Simulation summary

Q: What does r2SCAN+rVV10 give for a surface O atom (bonded to 3 Zr, and to Hf of the adsorbate; 0.6 Å below the adsorbate-free surface's top heavy atom) beside intact adsorbed HfI4 on monoclinic ZrO2(-111) hydroxylated to 4.5 bridged OH groups/nm² (coverage 0.75 per nm²) (remark: a bond of the surface opens)?
A: The shortest bond length O-Zr is 2.23 Å, the longest bond length O-Zr is 2.78 Å and the bond length O-Hf (to the adsorbate) is 2.06 Å.